Calculated properties

At the DFT-r2SCAN level, an In atom (bonded to 5 O; 3.50 Å from the defect) at an O vacancy holding two H (charge 0; as two H on metals; the missing O was bonded to 1 In, 1 Ga and 1 Zn; nearest metals Ga at 1.8 Å, Zn at 2.2 Å, In at 2.3 Å, Zn at 2.8 Å and Ga at 3.6 Å) in amorphous InGaZnO4 (remark: such values missed their lab check, which had only other elements; a learned potential made the glass; includes a lasting rearrangement of the glass) shows a quadrupole coupling C_Q of ¹¹⁵In of 215 MHz and a field-gradient asymmetry η of 0.63.